{"compound": "TaZn", "space_group": "P4/nmm", "method": "r2SCAN", "heat of formation [eV/atom]": 0.0}
{"compound": "SrW5Ge3", "space_group": "P-1", "method": "r2SCAN", "heat of formation [eV/atom]": -0.1}
{"compound": "PtAl4Ge5", "space_group": "Cmcm", "method": "r2SCAN", "heat of formation [eV/atom]": -0.3}
{"compound": "Nb7B2", "space_group": "P4/m", "method": "r2SCAN", "heat of formation [eV/atom]": -0.3}
{"compound": "MoTe", "space_group": "C2/m", "method": "r2SCAN+rVV10", "heat of formation [eV/atom]": -0.3}
{"compound": "Cs18CrAs14O4I10", "space_group": "P1", "method": "r2SCAN+rVV10", "heat of formation [eV/atom]": -1.3}
{"compound": "BiSbS3", "space_group": "Pnma", "method": "HSE06+D3", "heat of formation [eV/atom]": -0.4}
{"compound": "YSi5", "space_group": "P2/m", "method": "r2SCAN", "heat of formation [eV/atom]": -0.3}
{"compound": "Ni3RuSb3", "space_group": "P2_1/m", "method": "r2SCAN+rVV10", "heat of formation [eV/atom]": -0.2}
{"compound": "MnAlZrO5", "space_group": "P21/c", "method": "r2SCAN+U", "heat of formation [eV/atom]": -3.1}
{"compound": "Ba3RuP3", "space_group": "P-1", "method": "r2SCAN", "heat of formation [eV/atom]": -1.1}
{"compound": "SrLaAlTcO6", "space_group": "Pmma", "method": "r2SCAN", "heat of formation [eV/atom]": -3.0}
{"compound": "NbV2S", "space_group": "Cmcm", "method": "r2SCAN", "heat of formation [eV/atom]": -0.6}
{"compound": "Rh5As2", "space_group": "Cmcm", "method": "r2SCAN+rVV10", "heat of formation [eV/atom]": -0.4}
{"compound": "PdGaS3", "space_group": "P4_2/m", "method": "r2SCAN+rVV10", "heat of formation [eV/atom]": -0.5}
{"compound": "MgTaN2", "space_group": "R-3m", "method": "r2SCAN", "heat of formation [eV/atom]": -1.3}
{"compound": "U3Si", "space_group": "P4_2/mmc", "method": "r2SCAN", "heat of formation [eV/atom]": 0.0, "expt.": "U3Si (I4/mcm): formation enthalpy = -22 kcal/mol (298 K)"}
{"compound": "Bi2Po2Te", "space_group": "R-3m", "method": "r2SCAN+rVV10", "heat of formation [eV/atom]": -0.2}
{"compound": "Li3Cu3MgNiO8", "space_group": "R-3m", "method": "r2SCAN+U", "heat of formation [eV/atom]": -1.5}
{"compound": "Pd6VSe2S6", "space_group": "R3", "method": "r2SCAN", "heat of formation [eV/atom]": -0.5}
{"compound": "NbMoMnB2", "space_group": "P4/mbm", "method": "r2SCAN", "heat of formation [eV/atom]": -0.6}
{"compound": "BiBO3", "space_group": "R-3c", "method": "r2SCAN+rVV10", "heat of formation [eV/atom]": -2.0}
{"compound": "BaMo2O6", "space_group": "P4/mmm", "method": "r2SCAN", "heat of formation [eV/atom]": -2.4}
{"compound": "ordered Mg0.25Zn0.75S", "space_group": "P-43m", "method": "r2SCAN", "heat of formation [eV/atom]": -1.1}